First-principles data

LAK run on ordered Si0.5Ge0.5O2 in C222_1, orthorhombic finished: ΔH_mix relative to GeO2 (P41212) and SiO2 (P41212) = 15.97 meV atom⁻¹